Computed values

Compound	Symmetry	System	Method	Remark	Result
(101) surface of α-cristobalite SiO2 with 4.9 Q³ silanols per nm²	-	reaction O-Zr(NEtMe)3* + H2O + H2O → O-Zr(NEtMe)2(OH)* + HNEtMe + H2O (co-reactant's ligand exchange; following O-H* + Zr(NEtMe)4 → O-Zr(NEtMe)3* + HNEtMe; the grafted Zr is bonded to one O and one OH of the surface), slab area 1.63 nm² per cell	rev-vdW-DF2//r2SCAN+rVV10	not checked against measurements; other bonds change too	reaction energy (from the separated reactants to the separated products) -1.51 eV; reaction energy (from the separated reactants to the adsorbed products, before desorption) -2.04 eV; desorption energy of both gaseous products 0.53 eV
o-hafnium(IV) oxide	No. 29	tantalum replacing hafnium, charge 0, spin 1/2, about C1 symmetry, nucleus: Hf with 7 O at 2.04 to 2.23 Å, 3.5 Å from the atom with the most spin	HSE	the electron may be partly the host's own	net spin on the atom (in its Voronoi cell) 0.003 electrons; net d spin on the atom (in its PAW sphere) 0.002 electrons